DFT results

| crystal | symmetry | theory | frequency of the lowest Γ-point optical mode (negative values denote imaginary frequencies) [cm-1] |
|---|---|---|---|
| TiMnRhSn | F-43m, no. 216 | HSE06 | 216.7 |
| BaPb2Te3 | P-3m1 | rVV10+SOC | 25.45 |